Task: estimate the RPBE//rev-vdW-DF2 result for the reaction RuCl4* → RuCl3* + Cl* on Al/Ru-terminated RuAl(110) (remark: it probably has a faster way to split).
Answer: activation energy (E_a) relative to the adsorbed reactant state 0.50 eV and apparent activation barrier, referenced to the gas-phase reactant -3.55 eV

Q: What does r2SCAN+rVV10//rev-vdW-DF2 give for SiClI(a) → SiI(a) + Cl(a) on CoSi2(110)-Co/Si (remark: the same calculation in rev-vdW-DF2 missed its lab check; the barrier may be too low, as DFT didn't follow the whole path)?
A: The activation energy (E_a) relative to the adsorbed reactant state is 0.58 eV.

Q: What does rev-vdW-DF2 give for Al(iPr-amd)(C2H5)2* → Al(C2H5)2* + iPr-amd* on the Al-terminated NiAl(100) surface (iPr-amd: N,N'-diisopropylacetamidinate) (remark: this method missed its lab check; a bond is so stretched that an adsorbate may be little more than its pieces)?
A: The activation energy (E_a) relative to the adsorbed reactant state is 0.48 eV.

Q: What does r2SCAN+rVV10//rev-vdW-DF2 give for the reaction PtCl2(CO)2* → PtCl2(CO)* + CO* on Si-terminated PtSi(011) (axes b < a < c) precovered with 2.5 H per nm² (1.58 nm² cell) (remark: the same calculation in rev-vdW-DF2 missed its lab check on clean surfaces' barriers; a pose with a barely broken bond is lower; an adsorbed state may be short-lived; it may split as it lands; a lower path, on which other bonds change too, may exist)?
A: The activation energy (E_a) relative to the adsorbed reactant state is 0.37 eV.

Q: What does rev-vdW-DF2 give for the reaction AlH(CH3)2* → Al(CH3)2* + H* on Al-terminated γ-TiAl(110) precovered with 4.4 N(CH3)2 per nm² (1.37 nm² of surface per periodic cell) (remark: this method missed its lab check on clean surfaces' barriers; the layer rearranges into a higher form than its reference, and a lower one may exist; an adsorbed state may be short-lived)?
A: The activation energy (E_a) relative to the adsorbed reactant state is 0.03 eV.

Q: What does RPBE//rev-vdW-DF2 give for Cl loss from SiH3Cl* to give SiH3* and Cl* on the Si-terminated (112) facet of tetragonal-phase MoSi2 already carrying 16.9 F adatoms per nm² (1.24 nm² of surface per periodic cell) (remark: the surface itself rearranges; the layer has a lower arrangement that the search missed; may include a further rebuilding of the surface; the reactant is unbound in this method, so this means little)?
A: The activation energy (E_a) relative to the adsorbed reactant state is 3.78 eV.

Task: estimate the rev-vdW-DF2 result for the reaction HfCpCl2* → HfCl2* + (Cp)* on Hf/N-terminated HfN(100) (remark: this method missed its lab check; a much lower path may exist; DFT didn't follow the whole path).
Answer: activation energy (E_a) relative to the adsorbed reactant state 1.34 eV

Q: What does optB88-vdW//rev-vdW-DF2 give for the reaction Mo(PhEt)2* → Mo(cyclo[C(CHCH3)CHCHCHCHCH])(PhEt)* + H* on Mo(321) precovered with 7.8 O per nm² (1.67 nm² cell, PhEt: ethylbenzene) (remark: the same calculation in rev-vdW-DF2 missed its lab check on clean surfaces' barriers; a pose with a barely broken bond is lower; an adsorbate's ring lies on the surface, and has nearly left its metal; an adsorbed state may be short-lived)?
A: The activation energy (E_a) relative to the adsorbed reactant state is 0.59 eV.

Q: What does r2SCAN+rVV10//rev-vdW-DF2 give for the reaction CH3OH* → CH3O* + H* on Ru(10-15) precovered with 1.2 dmbd per nm² (1.69 nm² cell, dmbd: 2,3-dimethylbutadiene) (remark: the same calculation in rev-vdW-DF2 missed its lab check on clean surfaces' barriers)?
A: The activation energy (E_a) relative to the adsorbed reactant state is 0.49 eV and the reverse activation barrier from the separately adsorbed products is 1.52 eV.

Q: What does rev-vdW-DF2 give for Ti(CH3)Cl3* → Ti(CH3)Cl2* + Cl* on Si-terminated C54-TiSi2(111) with preadsorbed N(CH3)2 at 3.7 nm⁻² (1.36 nm² of surface per periodic cell) (remark: this method missed its lab check on clean surfaces' barriers; the barrier may be far too high, as the path may not begin at the reactant's lowest pose; the saddle has no imaginary mode on a rigid slab; the surface itself rearranges; the layer rearranges into a higher form than its reference, and a lower one may exist)?
A: The activation energy (E_a) relative to the adsorbed reactant state is 1.29 eV and the apparent activation barrier, referenced to the gas-phase reactant is 0.74 eV.

Q: What does RPBE//rev-vdW-DF2 give for the decomposition of surface-bound CHCHCHCHCCH to surface-bound CHCCHCHCHC and hydrogen adatom on Cu(111)?
A: The activation energy (E_a) relative to the adsorbed reactant state is 0.34 eV.

Q: What does rev-vdW-DF2 give for the reaction CH3CH2I* → C2H5* + I* on Ir(111) precovered with 7.8 CO per nm² (1.03 nm² cell) (remark: this method missed its lab check on clean surfaces' barriers; the layer rearranges into a higher form than its reference, and a lower one may exist; the barrier may be too high, as the path starts above the reactants' lowest state; further bonds break past the saddle)?
A: The activation energy (E_a) relative to the adsorbed reactant state is 0.81 eV and the reverse activation barrier from the separately adsorbed products is 1.52 eV.

Task: estimate the r2SCAN+rVV10//rev-vdW-DF2 result for Si2H6* dissociation to SiH3SiH2* + H* over Si-precovered, Si-terminated NiSi2(111) (15.6 adatoms/nm²) (1.15 nm² of surface per periodic cell) (remark: the same calculation in rev-vdW-DF2 missed its lab check on clean surfaces' barriers).
Answer: activation energy (E_a) relative to the adsorbed reactant state 0.74 eV and apparent activation barrier, referenced to the gas-phase reactant 0.43 eV

Task: estimate the RPBE//rev-vdW-DF2 result for the reaction Ni(tmeda)* → Ni(CH3N(CH3)CH2CHN(CH3)CH3)* + H* on Ni/Si-terminated NiSi(010) (axes b < a < c) (tmeda: tetramethylethylenediamine) (remark: the barrier may be too low, as DFT didn't follow the whole path; the barrier may be far too high, as the path may not begin at the reactant's lowest pose).
Answer: activation energy (E_a) relative to the adsorbed reactant state 0.94 eV

Task: estimate the optB88-vdW//rev-vdW-DF2 result for the reaction CH4* → CH3* + H* on Si-terminated NbSi2(10-12) precovered with 7.8 CH3 per nm² (1.53 nm² of surface per periodic cell) (remark: the same calculation in rev-vdW-DF2 missed its lab check on clean surfaces' barriers; the surface itself rearranges; may include a further rebuilding of the surface).
Answer: activation energy (E_a) relative to the adsorbed reactant state 1.29 eV, apparent activation barrier, referenced to the gas-phase reactant 1.09 eV and difference in gas-referenced transition-state energy between the covered and clean surfaces (covered − clean) 0.09 eV

Q: What does rev-vdW-DF2 give for the reaction AlH2(dmap)* → AlH(dmap)* + H* on Al-terminated Ni2Al3(10-11) (dmap: 1-dimethylamino-2-propoxide) (remark: this method missed its lab check)?
A: The activation energy (E_a) relative to the adsorbed reactant state is 0.53 eV and the apparent activation barrier, referenced to the gas-phase reactant is -2.02 eV.